Computed values

Calculations on hexagonal WC in P-6m2 (+1.5% biaxial strain in the (11-20) plane) with DFT (r2SCAN) yield a softest optical mode frequency at q = 0 (negative if unstable) of 525.3 cm-1.

Calculations on trigonal Cl6 Rb1 Sb1 Sr1 in P312 with hybrid DFT (HSE06) yield a softest optical mode frequency at q = 0 (negative if unstable) of 28.66 cm-1.

Calculations on tetragonal magnesium zinc oxide (MgZn2O3) in I4/mmm with DFT-PBEsol yield a softest optical mode frequency at q = 0 (negative if unstable) of 124.2 cm-1, a κ_l,avg (300 K) of 12.55 W/mK, a basal-plane (⊥ c) lattice thermal conductivity at T = 300 K of 13.73 W/mK and a mean κ_lat of the monoisotopic crystal at T = 300 K of 12.72 W/mK.

With DFT (r2SCAN), we obtain for tetragonal Rh-Cu-Ni-Al compound Rh6CuNiAl4 in I4/mmm (-2.25% equibiaxial strain in (100), other strain components zero) a softest optical mode frequency at q = 0 (negative if unstable) of 90.10 cm-1.

With hybrid DFT (HSE06), we obtain for tetragonal lanthanum iron carbide (LaFe2C2) in I4/mmm ((001) biaxial strain, ε = +1.5%) a softest optical mode frequency at q = 0 (negative if unstable) of 107.0 cm-1.

With MACE-MPA-0 (machine-learned potential), we obtain for tetragonal gold aluminum telluride (AuAlTe2) in I-42d a softest optical mode frequency at q = 0 (negative if unstable) of 18.07 cm-1.

With PET-OMAD-S (machine-learned potential), we obtain for orthorhombic titanium zinc germanide (Ti2ZnGe3) in Amm2 a softest optical mode frequency at q = 0 (negative if unstable) of 85.86 cm-1.

Calculations on cubic polonium dioxide (PoO2) in Fm-3m (+3% equibiaxial strain in (001), other strain components zero) with DFT-PBEsol yield a softest optical mode frequency at q = 0 (negative if unstable) of 154.9 cm-1.

With DFT-PBEsol, we obtain for cubic rubidium magnesium cadmium fluoride (Rb2MgCdF6) in Fm-3m (+2.25% equibiaxial strain in (001), other strain components zero) a softest optical mode frequency at q = 0 (negative if unstable) of 67.42 cm-1, a mean high-frequency relative permittivity of 2.324, a directionally averaged long-wavelength refractive index of 1.524 and a double refraction (n_e − n_o) of -0.001.

Calculations on rhombohedral Ba1 Br1 Cl1 in R-3m with DFT-PBEsol yield a softest optical mode frequency at q = 0 (negative if unstable) of 46.18 cm-1.

Calculations on trigonal hafnium zirconium titanium telluride (HfZrTiTe6) in P3m1 with r2SCAN+D3(BJ) yield a softest optical mode frequency at q = 0 (negative if unstable) of 20.00 cm-1.

With DFT (r2SCAN), we obtain for tetragonal calcium zinc oxide (Ca4ZnO5) in I4 a softest optical mode frequency at q = 0 (negative if unstable) of 102.6 cm-1.